First-principles data

Formula  Symmetry  Case  Method  Length of lattice vector a [Å]  Mass density [g cm⁻³]  Mean nearest-neighbour distance [Å]  Shortest Mo–X distance (X in the first shell) [Å]  Distance from molybdenum to the furthest atom in its first coordination sphere [Å]  Relative volume change [%]
Co1 Mo2  Fm-3m  at 1.5 GPa  DFT (LDA)  5.622  9.377  2.434  2.434  2.434  -0.610